Computed values

[PBEsol] body-centered cubic molybdenum: bulk modulus = 280 GPa; vs experiment: bulk modulus 271 GPa
[PBE] Sc3GaN4 (I4/mmm): bulk modulus = 195 GPa
[PET-OMat-S (machine-learned potential)] CoPtMnNi (P4mm) (remark: doubtful: it relaxed to a cell whose proportions differ from the given one's by over 8%): bulk modulus = 179 GPa
[GFN1-xTB (tight binding)] C2TiV (Fd-3m): bulk modulus = 247 GPa
[PBEsol] B3NP2 (P3m1): bulk modulus = 198 GPa
[EAM (force field)] CoFe2Pt (I4/mmm): bulk modulus = 176 GPa
[PBE] LaO8TaTi2 (I-4m2): bulk modulus = 169 GPa
[PET-MAD-S 1.6 (machine-learned potential)] Ga3Ir2La2Sb3 (Cm): bulk modulus = 85 GPa